First-principles data

## ScPdP in #189
DFT-r2SCAN results
nearest neighbours (Pd–P): 2.46 Å
nearest neighbours (Sc–P): 2.67 Å

## Pt12Si5 in #87
DFT-r2SCAN results
nearest neighbours (Pt–Si): 2.40 Å

## Tc2Br3F3 in #13
r²SCAN+rVV10 results
nearest neighbours (Tc–F): 1.91 Å
nearest neighbours (Tc–Br): 2.40 Å

## Pu2TcIn in #123
DFT-r2SCAN results
nearest neighbours (Pu–Tc): 2.94 Å
nearest neighbours (In–In): 3.20 Å

## BaMgSe2 in Cmcm
r²SCAN+rVV10 results
nearest neighbours (Mg–Se): 2.54 Å
nearest neighbours (Ba–Se): 3.30 Å

## GdBe3As3 in R-3
DFT-r2SCAN results
nearest neighbours (Be–As): 2.29 Å
nearest neighbours (Gd–As): 2.88 Å

## Cu3NbTe3Se in #160
r²SCAN+rVV10 results
nearest neighbours (Cu–Se): 2.45 Å
nearest neighbours (Nb–Se): 2.45 Å
nearest neighbours (Cu–Te): 2.58 Å

## ZnCrPuO6 in P-31c
r²SCAN+U results
nearest neighbours (Cr–O): 1.96 Å
nearest neighbours (Pu–O): 2.02 Å
nearest neighbours (Zn–O): 2.13 Å

## Ca2Sn2As3 in #12
r²SCAN+rVV10 results
nearest neighbours (Sn–As): 2.65 Å
nearest neighbours (Ca–As): 2.97 Å

## Pd6GaTe in #123
DFT-r2SCAN results
nearest neighbours (Pd–Ga): 2.73 Å
nearest neighbours (Pd–Pd): 2.73 Å
nearest neighbours (Pd–Te): 2.82 Å

## (ClO2)NbF6 in #59
r²SCAN+rVV10 results
nearest neighbours (Cl–O): 1.41 Å
nearest neighbours (Nb–F): 1.87 Å

## La3Cu2AmO8 in #99
DFT-r2SCAN results
nearest neighbours (Cu–O): 1.99 Å
nearest neighbours (Am–O): 2.33 Å
nearest neighbours (La–O): 2.36 Å

## TaRh2 in #141
DFT-r2SCAN results
nearest neighbours (Ta–Rh): 2.66 Å

## Sr2Pd3AuSn4 in #115
DFT-r2SCAN results
nearest neighbours (Pd–Sn): 2.66 Å
nearest neighbours (Au–Sn): 2.72 Å
nearest neighbours (Sr–Sn): 3.54 Å

## CsBaNpBr6 in #163
r²SCAN+U results
nearest neighbours (Np–Br): 2.92 Å
nearest neighbours (Ba–Br): 3.22 Å
nearest neighbours (Cs–Br): 3.65 Å

## UAl2Si in #123
DFT-r2SCAN results
nearest neighbours (Al–Al): 2.91 Å
nearest neighbours (U–Si): 2.91 Å

## Au8AlGe2 in Immm
DFT-r2SCAN results
nearest neighbours (Au–Ge): 2.62 Å
nearest neighbours (Au–Al): 2.65 Å

## Ni3V2Se8 in #55
DFT-r2SCAN results
nearest neighbours (Ni–Se): 2.30 Å
nearest neighbours (V–Se): 2.42 Å

## Ni2AuAl in #123
DFT-r2SCAN results
nearest neighbours (Ni–Al): 2.60 Å
nearest neighbours (Ni–Au): 2.60 Å

## Cs2LiP in #63
r²SCAN+rVV10 results
nearest neighbours (Li–P): 2.39 Å
nearest neighbours (Cs–Cs): 3.69 Å

## AgMnF6 in #139
r²SCAN+U results
nearest neighbours (Mn–F): 1.79 Å
nearest neighbours (Ag–F): 2.08 Å

## LaCo2Zn in R-3m
DFT-r2SCAN results
nearest neighbours (Co–Zn): 2.43 Å
nearest neighbours (La–Co): 2.73 Å

## TiFe14Ge in #65
DFT-r2SCAN results
nearest neighbours (Fe–Fe): 2.45 Å
nearest neighbours (Fe–Ge): 2.50 Å
nearest neighbours (Ti–Fe): 2.50 Å

## LiCo5Se8 in #216
DFT-r2SCAN results
nearest neighbours (Co–Se): 2.35 Å
nearest neighbours (Li–Se): 2.43 Å

## NbVNi2 in #123
DFT-r2SCAN results
nearest neighbours (V–Ni): 2.55 Å
nearest neighbours (Nb–Nb): 2.63 Å

## CsAgMnBr4 in #11
r²SCAN+U+rVV10 results
nearest neighbours (Mn–Br): 2.47 Å
nearest neighbours (Ag–Br): 2.67 Å
nearest neighbours (Cs–Br): 3.48 Å

## KLiFe2P2 in P4mm
DFT-r2SCAN results
nearest neighbours (Fe–P): 2.30 Å
nearest neighbours (Li–Fe): 2.66 Å
nearest neighbours (K–P): 3.23 Å

## Sr4CrRuO8 in Cmmm
r²SCAN+U results
nearest neighbours (Ru–O): 1.92 Å
nearest neighbours (Cr–O): 1.93 Å
nearest neighbours (Sr–O): 2.44 Å

## Rb2Os3TaO12 in R-3m
DFT-r2SCAN results
nearest neighbours (Os–O): 1.90 Å
nearest neighbours (Ta–O): 1.97 Å
nearest neighbours (Rb–O): 3.17 Å

## La2ScPt4Si3 in #115
DFT-r2SCAN results
nearest neighbours (Pt–Si): 2.42 Å
nearest neighbours (Sc–Pt): 2.62 Å
nearest neighbours (La–Pt): 3.28 Å

## Rb2PbMnCl6 in Fm-3m
r²SCAN+U+rVV10 results
nearest neighbours (Mn–Cl): 2.50 Å
nearest neighbours (Pb–Cl): 2.81 Å
nearest neighbours (Rb–Cl): 3.76 Å

## FeRh2Cu in Fm-3m
DFT-r2SCAN results
nearest neighbours (Fe–Rh): 2.56 Å
nearest neighbours (Rh–Cu): 2.56 Å